{"formula": "single Co adatom on 1.5% biaxially tensile-strained Cu(111)", "xc": "transition-state theory on RPBE with r2SCAN+rVV10's prefactor", "remark": "not checked against measurements; only a scale, as the barrier is under 3 kT", "surface-diffusion hop rate per path, lowest-barrier direction, 25 °C [s⁻¹]": 3.5e+11, "surface-diffusion hop rate per path, lowest-barrier direction, 100 °C [s⁻¹]": 5e+11, "surface-diffusion hop rate per path, lowest-barrier direction, 250 °C [s⁻¹]": 7.6e+11, "surface-diffusion hop rate per path, lowest-barrier direction, 400 °C [s⁻¹]": 9.6e+11}